First-principles data

Q: What does DFT (LDA) give for the Zr$_4$Ta$_2$C$_5$ (010) surface [C2/m, #12] (film 9.7 angstroms in thickness)?
A: The surface formation energy is 4.4 J m-2.

Q: What does DFT-r2SCAN give for the Zr$_6$ZnSb$_2$ (10$\bar{1}$0) surface [P$\bar{6}$2m, #189] (film 19.8 angstroms in thickness)?
A: The surface formation energy is 1.7 J m-2.

Q: What does DFT-r2SCAN give for the (001) surface of lutetium dodecaboride (LuB$_{12}$) [Fm$\bar{3}$m, #225] (film 3.7 angstroms in thickness)?
A: The surface formation energy is 3.8 J m-2.

Q: What does DFT (LDA) give for the RbKS (010) surface [Pnma, #62] (film 9.9 angstroms in thickness) (remark: doubtful: it includes the strain energy of another functional's geometry)?
A: The surface formation energy is 0.4 J m-2.

Task: estimate the DFT-r2SCAN result for the BaSbAs (010) surface [P2$_1$/m, #11] (film 4.3 angstroms in thickness).
Answer: surface formation energy 0.5 J m-2

Q: What does PET-MAD-S 1.6 (machine-learned potential) give for the Cd$_2$GeSe$_4$ (101) surface [I$\bar{4}$2m, #121] (film 15.7 angstroms in thickness)?
A: The surface formation energy is 0.3 J m-2.

Q: What does DFT-r2SCAN give for the Pd$_3$Cu$_2$ (110) surface [P4/mmm, #123] (film 7.7 angstroms in thickness)?
A: The surface formation energy is 1.7 J m-2.

Q: What does PET-MAD-S 1.6 (machine-learned potential) give for the (100) surface of LaRhGa [P4/nmm] (6.4 Å film)?
A: The surface formation energy is 1.1 J m-2.

Task: estimate the r²SCAN+SOC result for the BaIn$_2$Ga (010) surface [Amm2, #38] (film 12.6 angstroms in thickness) (remark: doubtful: it includes the strain energy of another functional's geometry).
Answer: surface formation energy 0.5 J m-2

Q: What does PET-OMat-S (machine-learned potential) give for the (100) surface of WSi2C3 [I-4m2] (7.8 Å film)?
A: The surface formation energy is 1.9 J m-2.

Q: What does DFT-HSE06 give for the LaScNi$_2$Ga$_2$ (10$\bar{1}$0) surface [P$\bar{3}$m1, #164] (film 14.7 angstroms in thickness) (remark: doubtful: it includes the strain energy of another functional's geometry)?
A: The surface formation energy is 1.4 J m-2.

Q: What does DFT-PBEsol give for the LaFeGe$_3$ (100) surface [I4mm, #107] (film 4.3 angstroms in thickness)?
A: The surface formation energy is 1.2 J m-2.